Simulation summary

- hexagonal MnAl2 (P6/mmm): DFT-LDA (remark: not the ground state) magnetization M 0.83 Bohr magnetons per atom
- tetragonal Hf2CN (P4/nmm): HSE electronic density of states near the Fermi level (within about 0.2 eV) 0.148 states/eV per atom
- ScAsO3 (R3m): GGA-PBEsol cell volume per atom 14.4 Å3/atom
- monoclinic ordered Cs1.5K0.5AuAs0.5P0.5 (Pm), (001) biaxial strain, ε = -2%: DD-r2SCANH computed minimum direct band gap 1.818 eV